First-principles data

We ran PBEsol on the (110) facet of V₂Ti₂ZrN₅ (I4/mmm) (6.4 Å slab) (remark: doubtful) and found that its spin polarization around the Fermi energy is 16.10 %. We ran r2SCAN on FeLi₆Cl₈ Suzuki phase and found that its spin polarization around the Fermi energy is -100 % and its largest local magnetic moment (spin contribution) is 3.603 Bohr magnetons. We ran mBEEF on Fe₆Ho₂BC₃ (P-6m2) and found that its spin polarization around the Fermi energy is -64.62 % and its largest local magnetic moment (spin contribution) is 3.575 Bohr magnetons. When Ni₉ZrMg₂ (R-3m) is calculated with r2SCAN (remark: doubtful), the spin polarization around the Fermi energy is -30.46 % and the largest local magnetic moment (spin contribution) is 0.334 Bohr magnetons.